DFT results

tetragonal Bi2BrIO2 (#99); r2SCAN+D3(BJ); conduction-band effective mass: 0.36 mₑ
tetragonal BiCa2Na2Sb (#99); HISS+SOC; conduction-band effective mass: 0.42 mₑ